Computed values

1. LaYGeI2 (R3m), sheet, 3 layers: PBE+D3(BJ) (remark: doubtful) electron affinity χ 4.8 eV
2. NbAsO5 (No. 62): SevenNet-0+D3(BJ) (machine-learned potential) Γ-point frequency of the computational cell's topmost phonon branch 1021 1/cm
3. InAs (indium arsenide), (110) thin film, around 9 Å in thickness: PBE+D3 electron affinity χ 4.0 eV
4. Si3C2Ge (No. 119), Ge-site P, substitution level 1/5: r²SCAN+rVV10 (remark: doubtful: it includes the strain energy of another functional's geometry) substitutional energy -1.0 eV
5. NiSi (nickel silicide), (100) thin film, ≈10 Å thick, Si → Al substitution at the outermost Si sites: DFT (LDA) mean density of states in a window of roughly ±0.2 eV centred on EF 0.439 states/eV per atom
6. TiPdSi2 (P21/m): PW91 mean density of states in a window of roughly ±0.2 eV centred on EF 0.339 states/eV per atom
7. InAl3N4 (Cm): DFT-PBEsol calculated Eg 2.2 eV
8. CuInSTe (No. 24): DFT-PBE GH 20.90 GPa, Hill-averaged Young's modulus 55.28 GPa
9. In2GaAl2As5 (R3m): DFT-PBEsol lowest zone-center optical phonon frequency (negative if imaginary) 33.39 1/cm
10. chalcopyrite MgSiN2(1 1 0) surface, t_film = 8.1 Å: PBE+D3(BJ) IP 5.4 eV
11. Sn3SiO8 (No. 65), O-site N (next to 1 Si and 2 Sn), substitution level 1/16: DFT-PBE total spin moment per cell 0.999 Bohr magnetons, largest single-site spin moment (m_max) 0.575 Bohr magnetons
12. NaBaP (sodium barium phosphide) (No. 189), (10-10) slab, t_film = 20.4 Å: DFT-r2SCAN IP 2.3 eV
13. La2YLuO6 (P3m1), (11-20) surface, 5.7 Å film: MACE-MPA-0+D3(BJ) (machine-learned potential) (remark: doubtful: the cell's symmetry or starting geometry may have kept it from a lower structure) specific surface energy 1.5 J/m²
14. RbSbF6(11-20) surface (No. 148), t_film = 11.6 Å: DFT-r2SCAN electron affinity χ 3.9 eV
15. HfZr7C3N5 (Cm): DFT-PBE mean density of states in a window of roughly ±0.4 eV centred on EF 0.270 states/eV per atom
16. Hf3ZrS4Se4 (No. 156), 2D form, N = 2 layers: PBE0@PBE calculated Eg^dir 2.103 eV